DFT results

compound, functional, remark, calculated insulator gap [eV]
amorphous Nb0.8Y0.2O2.3 on Si, dielectric-dependent PBE0, a learned potential made the glass; this method failed its lab check, 5.302
Al0.7Mg0.3O1.35/GaN stack, dielectric-dependent PBE0, a learned potential made the glass, 6.955
Al0.8Sc0.2O1.5/GaN stack, dielectric-dependent PBE0, a learned potential made the glass, 6.982
amorphous ZnZrO3 on 4H-SiC, dielectric-dependent PBE0, a learned potential made the glass, 5.068
Nb0.7Hf0.3O2.35/GaN stack, dielectric-dependent PBE0, a learned potential made the glass, 5.540
Al0.5Hf0.5O1.5N0.17/Si stack, dielectric-dependent PBE0, a learned potential made the glass; this method failed its lab check, 5.748
amorphous Ta2O5 on GaAs, dielectric-dependent PBE0, a learned potential made the glass; this method failed its lab check, 5.679
Ge0.7Sm0.3O1.85/GaN stack, dielectric-dependent PBE0, a learned potential made the glass; 4f levels left out, 5.890
Mg0.8Si0.2O1.2/ML MoSe2 stack, dielectric-dependent PBE0, a learned potential made the glass; this method failed its lab check, 6.615
amorphous Al0.5Ti0.5O1.5N0.17 on GaN, dielectric-dependent PBE0, a learned potential made the glass, 4.871
Mg0.7Al0.3O1.15/GaN stack, dielectric-dependent PBE0, a learned potential made the glass, 6.147
amorphous Al0.7Si0.3O1.65 on Si, dielectric-dependent PBE0, a learned potential made the glass; this method failed its lab check, 7.867
amorphous Sc0.6Ga0.4O1.5 on GaN, dielectric-dependent PBE0, a learned potential made the glass, 5.429
Be0.8Si0.2O1.2/ML WS2 stack, dielectric-dependent PBE0, a learned potential made the glass; this method failed its lab check, 8.354
Mg0.7Sc0.3O1.15/4H-SiC stack, dielectric-dependent PBE0, a learned potential made the glass, 5.807
Al0.5Sn0.5O1.5N0.17/4H-SiC stack, dielectric-dependent PBE0, a learned potential made the glass, 3.763